Computed values

- amorphous Si3N4 surface with 4.3 NH2 and 4.3 NH groups per nm², C atom (in C2F3O2; bonded to 3 F and C) of reacted CF3COOH (split into C2F3O2 (on Si) and H (on N)), adsorbate coverage of 0.86 per nm²: r²SCAN on r²SCAN+rVV10 geometries (remark: one small patch, and a learned potential made the glass; the surface is metastable, as it has a lower form; other products may be lower) Bader effective charge of carbon in the ground state 1.89 e
- gaseous dichlorodimethylsilane (SiMe2Cl2), C atom (bonded to 3 H and Si; one of 2 alike), isolated gas-phase molecule: r²SCAN on r²SCAN+rVV10 geometries Bader effective charge of carbon in the ground state -0.69 e, Bader charge on C in the core-hole state, including the charge of the hole -1.41 e
- Mo(110) (clean surface), C atom (bonded to O and W, and to 3 Mo of the surface; C-O 1.36 Å, C-W 2.46 Å, C-surface Mo 2.03 to 2.30 Å; one of 2 alike) of intact adsorbed W(CO)6, adsorbate coverage of 0.89 per nm²: r²SCAN on r²SCAN+rVV10 geometries (remark: partly dissociated, with a bond stretched by over 18%) Bader effective charge of carbon in the ground state -0.23 e, Bader charge on C in the core-hole state, including the charge of the hole -0.73 e, Bader electron gain ΔN of the adsorbate in response to core ionization (overestimates the transferred charge) 1.06, full span of initial-state C 1s XPS shifts within the set of like atoms (highest − lowest) 0.10 eV
- bare NiSi(010), in the setting Pnma, whose b is the shortest axis, C atom (bonded to 3 H and C; one of 2 alike) of intact adsorbed HNEt2, coverage 0.89 per nm²: r²SCAN on r²SCAN+rVV10 geometries (remark: the thin slab distorts; the surface is metastable, as it has a lower form) Bader effective charge of carbon in the ground state 0.07 e, full span of initial-state C 1s XPS shifts within the set of like atoms (highest − lowest) 0.07 eV
- amorphous SiO2 surface at a coverage of 4.1 OH per nm², C atom (in C8H20HfN2; bonded to 2 H, N and C; one of 4 alike) of the adsorbed product of the step O-H* + O-Hf(NEt2)3* → (O)2Hf(NEt2)2* + HNEt2 (earlier: Hf(NEt2)4 binds at O-H and loses NEt2 as HNEt2), adsorbate coverage of 0.69 per nm²: r²SCAN on r²SCAN+rVV10 geometries (remark: one small patch, and a learned potential made the glass; the surface is metastable, as it has a lower form; the product may have lower forms) Bader effective charge of carbon in the ground state 0.37 e, Bader charge on C in the core-hole state, including the charge of the hole -0.74 e, Bader electron gain ΔN of the adsorbate in response to core ionization (overestimates the transferred charge) 0.07, full span of initial-state C 1s XPS shifts within the set of like atoms (highest − lowest) 0.50 eV
- clean (10-10)-oriented AlN surface, C atom (in CH3; bonded to 3 H, and to Al of the surface) of reacted SiHMe3 (split into C2H7Si (on Al and N) and CH3 (on Al)), adsorbate coverage of 1.08 per nm²: r²SCAN on r²SCAN+rVV10 geometries (remark: other products may be lower) Bader effective charge of carbon in the ground state -0.71 e, Bader charge on C in the core-hole state, including the charge of the hole -1.37 e, Bader electron gain ΔN of the adsorbate in response to core ionization (overestimates the transferred charge) 0.17
- Si(100)-(2×1) with the dangling bond of every dimer atom saturated by one H, C atom (in C5H6F3O2; bonded to H and 2 C) of reacted trifluoroacetylacetone (enol) (turned into C5H6F3O2 (with H from the slab, on Si)), adsorbate coverage of 0.85 per nm²: r²SCAN on r²SCAN+rVV10 geometries (remark: other products may be lower) Bader effective charge of carbon in the ground state -0.08 e, Bader charge on C in the core-hole state, including the charge of the hole -1.23 e, Bader electron gain ΔN of the adsorbate in response to core ionization (overestimates the transferred charge) 0.10
- clean (100)-oriented TiN surface, C atom (bonded to H, 2 C and Hf; one of 5 alike) of intact adsorbed HfCp(NMe2)3, adsorbate coverage of 0.86 per nm²: r²SCAN on r²SCAN+rVV10 geometries Bader effective charge of carbon in the ground state -0.13 e
- Ir(111) (clean surface), C atom (bonded to 2 H, O and C) of intact adsorbed EtOH, adsorbate coverage of 0.98 per nm²: r²SCAN on r²SCAN+rVV10 geometries Bader effective charge of carbon in the ground state 0.41 e, Bader charge on C in the core-hole state, including the charge of the hole -0.61 e, Bader electron gain ΔN of the adsorbate in response to core ionization (overestimates the transferred charge) 0.38
- bare, unpassivated amorphous InGaZnO4, C atom (in C5HF6O2; bonded to 3 F and C; one of 2 alike) of reacted hexafluoroacetylacetone (enol) (split into C5HF6O2 (on In and Zn) and H (on O)), adsorbate coverage of 0.86 per nm²: r²SCAN on r²SCAN+rVV10 geometries (remark: one small patch, and a learned potential made the glass; other products may be lower) Bader effective charge of carbon in the ground state 1.87 e, full span of initial-state C 1s XPS shifts within the set of like atoms (highest − lowest) 0.26 eV
- hydroxylated (-111) face of monoclinic-phase ZrO2 bearing 4.5 bridging OH groups per square nanometer, C atom (bonded to 3 H and Si; one of 6 alike) of intact adsorbed SiMe3(NHSiMe3), adsorbate coverage of 0.75 per nm²: r²SCAN on r²SCAN+rVV10 geometries (remark: a bond of the surface opens) Bader effective charge of carbon in the ground state -0.74 e, Bader charge on C in the core-hole state, including the charge of the hole -1.41 e, Bader electron gain ΔN of the adsorbate in response to core ionization (overestimates the transferred charge) 0.10, full span of initial-state C 1s XPS shifts within the set of like atoms (highest − lowest) 0.26 eV
- gaseous bis(acetylacetonato)platinum (Pt(acac)2), C atom (bonded to O and 2 C; one of 4 alike), isolated gas-phase molecule: r²SCAN on r²SCAN+rVV10 geometries Bader effective charge of carbon in the ground state 0.69 e, Bader charge on C in the core-hole state, including the charge of the hole -0.38 e
- clean (100)-oriented MgO surface, C atom (bonded to 3 H and C) of intact adsorbed EtOH, adsorbate coverage of 0.71 per nm²: r²SCAN on r²SCAN+rVV10 geometries Bader effective charge of carbon in the ground state 0.07 e, Bader charge on C in the core-hole state, including the charge of the hole -1.08 e, Bader electron gain ΔN of the adsorbate in response to core ionization (overestimates the transferred charge) 0.09
- Ru(0001) (clean surface), C atom (in C2H6Pt; bonded to 3 H and Pt; one of 2 alike) of reacted Pt(MeCp)Me3 (split into C2H6Pt (on Ru), C6H7 (on Ru) and CH3 (on Ru)), adsorbate coverage of 0.99 per nm²: r²SCAN on r²SCAN+rVV10 geometries (remark: other products may be lower) Bader effective charge of carbon in the ground state -0.10 e, Bader charge on C in the core-hole state, including the charge of the hole -1.07 e, Bader electron gain ΔN of the adsorbate in response to core ionization (overestimates the transferred charge) 0.86, full span of initial-state C 1s XPS shifts within the set of like atoms (highest − lowest) 0.17 eV
- bare, unpassivated (-111) surface of the monoclinic polymorph of HfO2, C atom (in C2H6N; bonded to 3 H and N; C-N 1.48 Å) of the adsorbed product of the step SiMe3(NMe2) → SiMe3* + NMe2*, adsorbate coverage of 0.76 per nm²: r²SCAN on r²SCAN+rVV10 geometries (remark: the product may have lower forms) Bader effective charge of carbon in the ground state 0.32 e, Bader charge on C in the core-hole state, including the charge of the hole -0.79 e, Bader electron gain ΔN of the adsorbate in response to core ionization (overestimates the transferred charge) 0.19
- amorphous Al2O3 surface at a coverage of 7.2 OH per nm², C atom (bonded to 3 H and C) of intact adsorbed Si(nPr)Cl3, adsorbate coverage of 0.90 per nm²: r²SCAN on r²SCAN+rVV10 geometries (remark: one small patch, and a learned potential made the glass; the surface is metastable, as it has a lower form; at best metastable, as a reacted form is lower; a bond of the surface opens) Bader effective charge of carbon in the ground state -0.01 e, Bader charge on C in the core-hole state, including the charge of the hole -1.11 e, Bader electron gain ΔN of the adsorbate in response to core ionization (overestimates the transferred charge) 0.06
- clean (110)-oriented RuAl surface, C atom (bonded to H and 2 C, and to Ru of the surface; one of 4 alike) of intact adsorbed aniline, adsorbate coverage of 1.00 per nm²: r²SCAN on r²SCAN+rVV10 geometries Bader effective charge of carbon in the ground state -0.05 e, Bader charge on C in the core-hole state, including the charge of the hole -1.18 e, Bader electron gain ΔN of the adsorbate in response to core ionization (overestimates the transferred charge) 0.86, full span of initial-state C 1s XPS shifts within the set of like atoms (highest − lowest) 0.31 eV
- an extra C atom in amorphous Ta4N5, in one cell, at the highest saddle of the easiest endless path, with nearby atoms N 1.44, Ta 2.03, Ta 2.16, Ta 2.26, Ta 2.44 Å away: r²SCAN (remark: a learned potential made the glass) q_Bader(C) -0.86 e, approximate partial molar volume of carbon (per atom) 5.1 Å3, largest displacement magnitude among host atoms (on N) 0.70 Å
- gaseous difluoromethane (CH2F2), C atom (bonded to 2 H and 2 F), isolated gas-phase molecule: r²SCAN on r²SCAN+rVV10 geometries Bader effective charge of carbon in the ground state 1.19 e, Bader charge on C in the core-hole state, including the charge of the hole 0.23 e
- CoSi2(111) without adsorbates, its outer trilayer consisting of one Co plane between two Si planes, C atom (bonded to 3 H and C; one of 2 alike) of intact adsorbed SiH3(NEt2), adsorbate coverage of 0.91 per nm²: r²SCAN on r²SCAN+rVV10 geometries (remark: at best metastable, as a reacted form is lower) Bader effective charge of carbon in the ground state 0.00 e, Bader charge on C in the core-hole state, including the charge of the hole -1.14 e, Bader electron gain ΔN of the adsorbate in response to core ionization (overestimates the transferred charge) 0.31, full span of initial-state C 1s XPS shifts within the set of like atoms (highest − lowest) 0.29 eV
- 4H-SiC, H–O defect pair (H_i–O_C), 4H structure, charge state +1, at the carbon site coordinated by 4 silicon atoms at 1.88 to 1.90 Å: r²SCAN average Bader charge of 2 C atoms 3.2 Å from the defect center -2.73 e, average Bader charge of 2 Si atoms 3.3 Å from the defect center 2.74 e, C Bader charge (one atom, 3.4 Å from the defect center) -2.74 e, C Bader charge (one atom, 3.5 Å from the defect center) -2.74 e
- hydroxylated β-Ga2O3(010) surface with 5.8 terminal and 5.8 bridging OH groups per nm², C atom (in C6H18HfN3; bonded to 3 H and N; one of 6 alike) of the adsorbed product of the step O-H* + Hf(NMe2)4 → O-Hf(NMe2)3* + HNMe2, adsorbate coverage of 0.73 per nm²: r²SCAN on r²SCAN+rVV10 geometries (remark: the product may have lower forms) Bader effective charge of carbon in the ground state 0.37 e, Bader charge on C in the core-hole state, including the charge of the hole -0.76 e, Bader electron gain ΔN of the adsorbate in response to core ionization (overestimates the transferred charge) 0.15, full span of initial-state C 1s XPS shifts within the set of like atoms (highest − lowest) 0.59 eV
- W(110) (clean surface), C atom (bonded to H and 2 C, and to 2 W of the surface; C-C 1.48 to 1.52 Å, C-surface W 2.29 to 2.49 Å) of intact adsorbed RuCp2, adsorbate coverage of 0.88 per nm²: r²SCAN on r²SCAN+rVV10 geometries (remark: partly dissociated, with a bond stretched by over 18%) Bader effective charge of carbon in the ground state -0.38 e, Bader charge on C in the core-hole state, including the charge of the hole -1.16 e, Bader electron gain ΔN of the adsorbate in response to core ionization (overestimates the transferred charge) 0.80
- Cu(111) (clean surface), C atom (bonded to H and 2 C, and to Cu of the surface; one of 2 alike) of intact adsorbed MgCp2, adsorbate coverage of 1.14 per nm²: r²SCAN on r²SCAN+rVV10 geometries (remark: partly dissociated, with a bond stretched by over 18%; at best metastable, as a reacted form is lower) Bader effective charge of carbon in the ground state -0.19 e, Bader charge on C in the core-hole state, including the charge of the hole -1.27 e, Bader electron gain ΔN of the adsorbate in response to core ionization (overestimates the transferred charge) 0.55